Calculated properties

crystal & symmetry & method & result \\
\hline
W$_2$MoS$_6$ & P3m1 & r2SCAN + SOC & VB spin splitting 0.00 meV; conduction-band spin splitting 3 meV \\
C$_8$H$_{15}$AlN$_4$O$_8$P$_2$ & P$\bar{1}$ & r2SCAN + SOC & VB spin splitting 0.00 meV; linear-in-k valence-band spin-splitting parameter 0.00 eV Å; conduction-band spin splitting 0.00 meV; spin-splitting strength α in the conduction band 0.00 eV Å \\
Sr$_2$ZnBiAs & Cmc2$_1$ & r2SCAN + SOC & VB spin splitting 98 meV; linear-in-k valence-band spin-splitting parameter 2.6 eV Å; conduction-band spin splitting 5 meV \\
Ba$_2$CeCdS$_5$ & Cmc2$_1$ & r2SCAN + SOC & VB spin splitting 0.00 meV; conduction-band spin splitting 2 meV \\